Computed values

## orthorhombic TiNbAuAl (space group No. 47)
DFT (r2SCAN) results
resistivity times mean free path along worst axis: 19.3 ×10⁻¹⁶ Ω m²

## cubic CaLa3Fe (space group No. 221)
DFT (r2SCAN) results
energy of formation: 0.16 eV per atom

## chlorothiazide form I (C7H6O4N3S2Cl)
r2SCAN + spin-orbit coupling results
valence spin splitting: 0.00 meV
conduction spin splitting: 0.00 meV

## monoclinic Sr2Pt6SnSi (space group No. 12)
DFT (r2SCAN) results
absorption of a small sphere in water (400 to 700 nm): 17 μm²/μm³
absorption of a small sphere in water (700 to 1350 nm): 5.8 μm²/μm³

## tetragonal LiPuF4 (space group No. 88)
DFT (r2SCAN) results
energy of formation: -3.81 eV per atom

## triclinic C6H9N5Pd (space group No. 2)
r2SCAN+rVV10 results
mean Bader charge (Pd): 0.74 e
mean Bader charge (C): 0.70 e
mean Bader charge (N): -1.36 e
mean Bader charge (H): 0.21 e

## orthorhombic K4Cu2SbAs (space group No. 38)
r2SCAN+rVV10 results
electron density of states mass: 0.48 m_e
effective density of conduction states at 300 K: 8.4e+18 per cm³
distance to the next conduction band: 0.37 eV
hole mass: 1.4 m_e
hole density of states mass: 3.2 m_e
effective density of valence states at 300 K: 1.4e+20 per cm³

## orthorhombic Cs2CdBrCl3 (space group No. 71)
r2SCAN+rVV10 shifted to the HSE06 gap results
refractive index at long wavelengths: 1.71
electronic permittivity: 2.94
refractive index at 589 nm: 1.74
birefringence at long wavelengths: 0.021
birefringence at 589 nm: 0.025
Abbe number: 34

## trigonal RbNiScCl6 (space group No. 149)
r2SCAN+U+rVV10 results
nearest neighbours (Ni–Cl): 2.42 Å
nearest neighbours (Sc–Cl): 2.49 Å
nearest neighbours (Rb–Cl): 3.23 Å

## hexagonal Ti6AgSn (space group No. 187)
DFT (r2SCAN) results
mean Bader charge (Ti): 0.59 e
mean Bader charge (Ag): -1.71 e
mean Bader charge (Sn): -1.81 e

## monoclinic scandium tribromide (space group No. 12)
hybrid DFT (HSE06) results
calculated band gap: 4.05 eV
lab value: ScBr3 (R-3): optical gap = 3.5 eV (p to d band edge, approximate, optical absorption)

## orthorhombic CeThTiN4 (space group No. 63)
DFT (r2SCAN) results
volume: 13.5 Å³ per atom

## trigonal Ti6Sn2O (space group No. 164)
DFT (r2SCAN) results
sizes of spin moments (with spin-orbit coupling, Ti): 0.22 μB

## trigonal Ga4Al2O9 (space group No. 165)
DFT (r2SCAN) results
calculated band gap: 4.49 eV

## Ta2Pt2GaAl (space group Pm)
DFT (r2SCAN) results
volume: 18.2 Å³ per atom

## tetragonal Mg2PdPt6 (space group No. 136)
DFT (r2SCAN) results
absorption of a small sphere in water (400 to 700 nm): 12 μm²/μm³
absorption of a small sphere in water (700 to 1350 nm): 3.1 μm²/μm³

## monoclinic Ga2VMoO6 (space group No. 15)
r2SCAN+U results
elastic constant (C44): 46.3 GPa
elastic constant (C55): 42.7 GPa
elastic constant (C66): 74.5 GPa
elastic constant (C15): 15.6 GPa
elastic constant (C25): 3.4 GPa
elastic constant (C35): 4.0 GPa

## tetragonal LaNiAsN (space group No. 129)
DFT (r2SCAN) results
remark: metallic, and in good metals electrons carry most of the heat
bulk over shear modulus: 1.96
longitudinal sound speed: 5.58 km/s
transverse sound speed: 3.08 km/s
mean sound speed: 3.43 km/s
Debye temperature: 405 K
minimum lattice thermal conductivity: 1.0 W/(m K)

## monoclinic RbKAgF6 (space group No. 8)
DFT (r2SCAN) results
energy above hull: 4 meV/atom
cohesive energy: 3.10 eV/atom
density: 4.06 g/cm³

## orthorhombic Cd2GeAs4 (space group No. 62)
DFT (r2SCAN) results
mean Bader charge (Cd): 0.58 e
mean Bader charge (Ge): 0.47 e
mean Bader charge (As): -0.41 e

## MnZr3S6 (space group Cmc21)
hybrid DFT (HSE06) results
calculated band gap: 0.00 eV

## C14H13NO7 (space group P21)
r2SCAN+rVV10 results
electron mass (along b): 5.0 m_e
electron mass (at 4° from a): 27 m_e

## tetragonal Co6AlGe (space group No. 123)
DFT (r2SCAN) results
volume: 11.3 Å³ per atom

## trigonal Mg2ZrPt3 (space group No. 164)
DFT (r2SCAN) results
plasma frequency: 5.35 eV
rms Fermi velocity: 6.27 ×10⁵ m/s
resistivity times mean free path: 11.3 ×10⁻¹⁶ Ω m²
lowest plasma frequency: 5.30 eV
highest plasma frequency: 5.38 eV
resistivity times mean free path along best axis: 11.2 ×10⁻¹⁶ Ω m²